Tl2MoF5 in Pnma, No. 62 by r2SCAN+U => maximum on-site magnetic moment 1.71 μB, saturation magnetization 0.00 T, ferromagnetic stabilization energy relative to the lowest competing magnetic order -20 meV per magnetic atom
Pb7Ni8TiI8O48 in P1 by DFT-HSE06 (remark: the magnetic order is undecided) => maximum on-site magnetic moment 1.71 μB, saturation magnetization 0.00 T, ferromagnetic stabilization energy relative to the lowest competing magnetic order -1 meV per magnetic atom
Ca7Mg24CrO32 in C2/m by r2SCAN0 (remark: the magnetic order is undecided) => maximum on-site magnetic moment 3.21 μB, saturation magnetization 0.07 T
FeTe2 (iron ditelluride) in Pnnm, No. 58 by LAK => maximum on-site magnetic moment 3.39 μB, saturation magnetization 0.00 T, Fermi-level spin polarization magnitude 0.00 %, ferromagnetic stabilization energy relative to the lowest competing magnetic order -159 meV per magnetic atom
LaY2Ir in Pnma, No. 62 by DFT-r2SCAN (remark: the magnetic order is undecided) => maximum on-site magnetic moment 0.04 μB, saturation magnetization 0.03 T, Fermi-level spin polarization magnitude 13 %
LiCo3O6 in C2/m, No. 12 by DFT-r2SCAN => maximum on-site magnetic moment 0.78 μB, saturation magnetization 0.00 T, ferromagnetic stabilization energy relative to the lowest competing magnetic order -8 meV per magnetic atom
Zr4Co2Cd2In3 in Pbam, No. 55 by DFT-r2SCAN => maximum on-site magnetic moment 1.15 μB, saturation magnetization 0.00 T, Fermi-level spin polarization magnitude 0.00 %, ferromagnetic stabilization energy relative to the lowest competing magnetic order -49 meV per magnetic atom
Sr3V5O12 in Ia-3d, No. 230 by DFT-r2SCAN => maximum on-site magnetic moment 1.80 μB, saturation magnetization 0.32 T, ferromagnetic stabilization energy relative to the lowest competing magnetic order 22 meV per magnetic atom
Na2AgF4 in P21/c, No. 14 by DFT-r2SCAN (remark: the magnetic order is undecided) => maximum on-site magnetic moment 0.56 μB, saturation magnetization 0.12 T, ferromagnetic stabilization energy relative to the lowest competing magnetic order -1 meV per magnetic atom
Sc2V4O9 in P-3c1, No. 165 by DFT-r2SCAN => maximum on-site magnetic moment 1.46 μB, saturation magnetization 0.00 T, ferromagnetic stabilization energy relative to the lowest competing magnetic order -18 meV per magnetic atom
NiZr12Sn3O32 in I-42m, No. 121 by DFT-r2SCAN => maximum on-site magnetic moment 2.05 μB, saturation magnetization 0.00 T, ferromagnetic stabilization energy relative to the lowest competing magnetic order -1 meV per magnetic atom
Mn4GaAl in P-1, No. 2 by DFT-r2SCAN => maximum on-site magnetic moment 3.61 μB, saturation magnetization 0.00 T, Fermi-level spin polarization magnitude 0.00 %